When CsCl-type NiBe (spin-paired calculation) is calculated with DFT (r2SCAN), the energy of formation is -0.5 eV/atom.

We ran DFT (r2SCAN) on Pt4AsTe3 (space group R-3m, #166) and found that its density is 11.19 g/cm³, its energy above competing phases is 55 meV/atom, its cohesive energy is 4.39 eV/atom and its states at Fermi level is 0.50 per eV per atom.

We ran DD-RSH-CAM with spin-orbit coupling on Be27PoS26 (space group F-43m, #216) and found that its calculated band gap is 3.4 eV.

We ran r2SCAN+rVV10 on half-Heusler HfPdSn and found that its shear modulus is 66 GPa and its Young's modulus is 172 GPa.

When Rb2PrTe2Br (space group P-3m1, #164) is calculated with r2SCAN+rVV10, the mean electron mass is 0.69 m_e.

We ran DFT (r2SCAN) on Sc2Au2InSn (space group P-4m2, #115) and found that its shear modulus is 35 GPa and its Young's modulus is 94 GPa.

When the (211) surface of TiIr4Ga3 (space group Im-3m) is calculated with DFT (r2SCAN), the work function is 4.9 eV.

When ZrIrAl5 (space group P4/mmm, #123) is calculated with DFT (r2SCAN), the net moment is 0.0 μB/atom.